Calculated properties

Formula  Functional  Remark  Adsorption energy at the step's foot, from the free atom (negative if bound) [eV]
a single Ni adatom at an A step (with a square microfacet) of Rh(111)  r2SCAN+rVV10  this method missed its lab check on metal adatoms; the slab's magnetism may be an artefact  -4.796
isolated Ti adatom at a close-packed step edge of W(110)  RPBE  the same calculation in r2SCAN+rVV10 missed its lab check on metal adatoms  -5.600